First-principles data

PbClBr (Pnma) by vdW-DF3-opt2 (remark: doubtful: it includes the strain energy of another functional's geometry) → ΔH$_{f}$ -1.29 eV atom⁻¹
Mg$_{8}$RhAu$_{3}$ (C2/m) by r²SCAN → ΔH$_{f}$ -0.44 eV atom⁻¹
Hf2CSe (R3m) by GGA-PBEsol → ΔH$_{f}$ -1.24 eV atom⁻¹
SrNi2Si2N (I4/mmm) by vdW-DF-cx (remark: doubtful: it includes the strain energy of another functional's geometry) → ΔH$_{f}$ -0.84 eV atom⁻¹